LDA gives a neutral La-site vacancy in La2SbBi in R-3m (simulation box of 28 atoms) (remark: doubtful) a D(E) averaged from about 0.4 eV below to about 0.4 eV above E_F of 0.423 states/eV per atom.